DFT results

With DFT-r2SCAN, we obtain for rhombohedral AgNiPt2 in R-3m, rhombohedral a density of states within about 0.2 eV of the Fermi level of 0.650 states/eV per atom, a mean Fermi velocity of 5.434 10⁵ m/s, a spin polarisation near the Fermi level of -45.31 % and a largest spin moment on one atom of 1.109 μB.